Formula & Theory & Remark & Barrier height Φ$_{Bn}$ [eV] & Barrier height Φ$_{Bp}$ [eV] \\
\hline
Fm$\bar{3}$m Ag (111) on a P6$_3$/mmc WSe$_2$ (0001) substrate & r2SCAN+rVV10 with HSE06 band edges & this method failed a lab check: a barrier's change between two metals on one substrate & 0.417 & 0.998 \\
SnS$_2$ monolayer/Co (0001) & r2SCAN+rVV10 with HSE06 band edges & the sheet didn't stay whole; this method failed a lab check: a barrier's change between two contacts, against spectra & 0.341 & 2.12 \\
Fm-3m Ag(110) on C2/m MgV2O6(001) & r2SCAN+rVV10 with HSE06 band edges & this method failed a lab check: a barrier's change between two metals on one substrate & 0.612 & 3.37 \\
P-3m1 Sc2C(0001) on R-3m CuInO2(11-20), fit 2 & r2SCAN+rVV10 with HSE06 band edges & this method failed a lab check: a barrier's change between two metals on one substrate & 0.121 & 1.57 \\
Im$\bar{3}$m Ta (111) on a R$\bar{3}$m RbDyS$_2$ (0001) substrate & r2SCAN+rVV10 with HSE06 band edges & this method failed a lab check: a barrier's change between two metals on one substrate; 4f levels left out & 2.84 & 0.304 \\
Cmcm Pd$_3$Te$_2$ (010) on a C2/c Lu$_2$SiO$_5$ (11$\bar{1}$) substrate & r2SCAN+rVV10 with HSE06 band edges & this method failed a lab check: a barrier's change between two metals on one substrate & 3.09 & 3.43 \\
monolayer WS2 on Ru(0001) & r2SCAN+rVV10 with HSE06 band edges & this method failed a lab check: a barrier's change between two contacts, against spectra & 0.711 & 1.36 \\
Fm$\bar{3}$m Ir (100) on a P$\bar{4}$3m Cu$_3$VSe$_4$ (100) substrate, lattice match 2 & r2SCAN+rVV10 with HSE06 band edges & this method failed a lab check: a barrier's change between two metals on one substrate & 0.915 & 0.782 \\
I4/mcm Ta$_2$Si (101) on a Pm$\bar{3}$m Ca$_3$SnO (110) substrate & r2SCAN+rVV10 with HSE06 band edges & this method failed a lab check: a barrier's change between two metals on one substrate & 0.514 & -0.273 \\
Fm$\bar{3}$m Au (100) on a Fm$\bar{3}$m CsF (100) substrate & r2SCAN+rVV10 with HSE06 band edges & this method failed a lab check: a barrier's change between two metals on one substrate & 5.17 & 2.17 \\
P6$_3$/mmc Hf (0001) on a Fm$\bar{3}$m Na$_2$Te (111) substrate & r2SCAN+rVV10 with HSE06 band edges & this method failed a lab check: a barrier's change between two metals on one substrate & 0.159 & 2.56 \\
Im$\bar{3}$m Na (100) on a Fm$\bar{3}$m CoO (100) substrate & r2SCAN+rVV10 with HSE06 band edges & this method failed a lab check: a barrier's change between two metals on one substrate & 1.46 & 2.15 \\
Fd$\bar{3}$m TiW (111) [bcc (111)] on a C2/c CaGa$_4$O$_7$ (20$\bar{1}$) substrate & r2SCAN+rVV10 with HSE06 band edges & this method failed a lab check: a barrier's change between two metals on one substrate & 0.212 & 4.27 \\
SnS monolayer/Mo (110) & r2SCAN+rVV10 with HSE06 band edges & the sheet didn't stay whole; this method failed a lab check: a barrier's change between two contacts, against spectra & 0.701 & 1.44 \\
CoSi$_2$/BeTe (110) & r2SCAN with HSE06 band edges & this method failed a lab check: a barrier's change between two contacts on one III–V crystal; this method failed a lab check: a barrier's change between two nitrides or other such compounds on Si or Ge & 1.74 & 0.665 \\
SnSe monolayer/Ti (10$\bar{1}$1) & r2SCAN+rVV10 with HSE06 band edges & the sheet didn't stay whole; this method failed a lab check: a barrier's change between two contacts, against spectra & 0.561 & 0.984 \\